Computed values

With r²SCAN+rVV10, we obtain for a surface F atom (bonded to Hf; 0.5 Å below the adsorbate-free surface's top heavy atom) beside intact adsorbed dicobalt hexacarbonyl tert-butylacetylene on fluorinated m-HfO2(-111) slab with 18.3 F atoms per nm² of surface (adsorbed at an areal density of 0.76/nm²) (remark: the surface is metastable, as it has a lower form; a bond of the surface opens) a length of the F–Hf bond of 1.91 Å.